trigonal Ta2AgKN4 (P-3m1, no. 164)
functional: HSE06, of the electrons alone, at long wavelengths
birefringence Δn: 0.687
refraction index: 2.824

CdAlSiAs3 (Cc)
functional: r2SCAN
rigidity modulus: 38 GPa
E-modulus: 96 GPa

monoclinic Nb3Ta2Cs5O10F10 (Pc, no. 7)
functional: r2SCAN
remark: without LO-TO splitting
highest Γ-point phonon frequency: 946 cm⁻¹

Li2BaSnS4 (I-42m)
functional: r²SCAN+rVV10
V/N: 24 Å3/atom

monoclinic HfSc2O5 (C2/c, no. 15)
functional: r2SCAN
formation energy: -3.8 eV atom⁻¹

tetragonal HgMgSe2 (I-42d, no. 122)
functional: r2SCAN
incompressibility: 49 GPa

Er2GaSi (Pmc21)
functional: r²SCAN+rVV10
current spin polarization P (majority minus minority): 5 %
rms Fermi velocity: 3.93 10⁵ m/s
lowest intraband plasma frequency over all polarization directions: 2.15 eV
ρ_0λ: 18.8 10⁻¹⁶ Ω m²
best-axis resistivity scaling figure of merit ρ_0 × λ: 9.7 10⁻¹⁶ Ω m²
worst-axis ρλ product: 39.4 10⁻¹⁶ Ω m²

monoclinic IrCoSb6 (C2/m, no. 12)
functional: r2SCAN
V/N: 24 Å3/atom

hexagonal Th3Ca2BAs3 (P63/mcm, no. 193), spin-orbit: if heavy
functional: the Boltzmann equation for a metal (r²SCAN, scaled by Ziman's formula, with PBEsol's spin-orbit correction)
Ziman resistivity ρ_e-ph at T = 77 K (r²SCAN plus SOC correction, if any): 29.47 μΩ·cm

LiAg4 (I4/m)
functional: r2SCAN
incompressibility: 82 GPa

MgPd2PtAl2 (Pmc21)
functional: r2SCAN
formation energy: -0.9 eV atom⁻¹

Na3P (Pmmn)
functional: r2SCAN
formation energy: -0.4 eV atom⁻¹
measured: Na3P (Na3As type, P63/mmc): formation enthalpy = -32 kcal/mol

monoclinic Sn2Pb4SbAsO13 (C2, no. 5), (001) slab
functional: r2SCAN
E_vac − E_VBM: 6.7 eV

hexagonal Mo4P3Te2 (P63/mmc, no. 194)
functional: r²SCAN+D4
volumetric mass density: 7.63 g/cm^3
energy above the convex hull of competing phases: 47 meV/atom
DOS at the Fermi level: 0.29 per eV per atom

AcAs (Fm-3m)
functional: r²SCAN+rVV10
magnetic moment: 0.0 μB per atom

cubic strontium dioxide (Pa-3, no. 205)
functional: HSE06
computed electronic band gap: 5.2 eV

Sb2TeO8 (P21/c), (011) surface
functional: r2SCAN
surface energy σ: 1.3 J/m^2

monoclinic VCaP4O12 (C2/c, no. 15)
functional: Boltzmann equation in r²SCAN+U
remark: without scattering by spins
lattice thermal conductivity anisotropy κ_max/κ_min at 300 K (r2SCAN+U): 1.3
smallest principal value of the r2SCAN+U lattice thermal conductivity tensor at 300 K: 1.04 W/mK
κ_l,avg (300 K, phonon BTE, r2SCAN+U): 1.24 W/mK

trigonal MgCu2Te2 (P-3m1, no. 164)
functional: r2SCAN
formation energy: -0.4 eV atom⁻¹

tetragonal SnGeSe4 (P4122, no. 91), temperature: 900, bands: hse06, carriers: holes, doping: 19
functional: perturbation theory (r²SCAN)
ε_inf specified in the AMSET settings: 10.0

rhombohedral Rb7Pb7O12B (R3, no. 146)
functional: r2SCAN
V/N: 24 Å3/atom

NaBa2InTe3 (R3m)
functional: r2SCAN
magnetic moment: 0.0 μB per atom

orthorhombic RuTcY (Cmcm, no. 63), (001) slab
functional: r2SCAN
E_vac − E_F: 2.6 eV

trigonal In2LiNaSe2S2 (P-3m1, no. 164)
functional: r²SCAN+rVV10
volumetric mass density: 4.72 g/cm^3
atomization energy per atom: 3.48 eV atom⁻¹